Computed values

crystal	space group	case	functional	remark	result
orthorhombic VRh₅	Cmmm	(010) face, 16.9-Å-thick slab	r²SCAN	-	E_vac − E_F 4.67 eV
Pd2AgSn	C2/m	-	GGA-PBEsol	-	mean atomic volume 16.3 Å^3/atom
monoclinic Hf₅ZrCO₂	Cm	-	r²SCAN	-	mean bond length at the Zr site for 3-fold coordination 2.296 Å; mean bond length at the Hf site for 3-fold coordination 2.273 Å
orthorhombic tin monoxide	P2₁2₁2₁	(010) face, 10.9-Å-thick slab	r2SCAN+D3(BJ)-ATM	-	surface formation energy 0.64 J m⁻²
tetragonal Ba₅Au₂O₈	I4/mmm	neutral Oᵢ center, 30-site supercell	LDA	doubtful: the moment doesn't fit the electron count, so bands are partly filled on this k-mesh	net magnetic moment of the simulation cell (spin only) 1.469 μB; maximum site-projected spin moment 0.490 μB
tetragonal hafnium diantimonide	I4/mcm	Zr_Hf center, on 1 of 8 sublattice sites	GGA-PBEsol	-	ΔE_sub -0.41 eV
Lu4Zr3O12	P-1	neutral Zr vacancy (site 1 of 2), 38-atom cell	r2SCAN+D3(BJ)-ATM	-	net magnetic moment of the simulation cell (spin only) 4 μB; maximum site-projected spin moment 0.784 μB
hexagonal Mn₆IrCo	P6̄m2	Zn_Co center, on 1 of 6 sublattice sites	GGA-PBEsol	-	electronic density of states near the Fermi level (within about 0.4 eV) 1.061 states/eV per atom
rhombohedral Pt₂PdNi₄	R3m	-	r²SCAN	-	electronic density of states near the Fermi level (within about 0.2 eV) 0.743 states/eV per atom; spin polarization near E_F -56.32 %; maximum site-projected spin moment 1.085 μB
gallium antimonide-I	-	Te_Ga center, on 1 of 16 sublattice sites	AM05	doubtful: it includes the strain energy of another functional's geometry	ΔE_sub 1.95 eV
monoclinic SrTlO₂Br	P2₁/m	(010) face, 8.7-Å-thick slab	HSE03	doubtful: it includes the strain energy of another functional's geometry	surface formation energy 0.35 J m⁻²
rhombohedral MoCo₃Si₄	R3	Al_Si center (next to 6 Co, 1 Mo and 6 Si), on 1 of 16 sublattice sites	r2SCAN+SOC	doubtful: it includes the strain energy of another functional's geometry	ΔE_sub 0.02 eV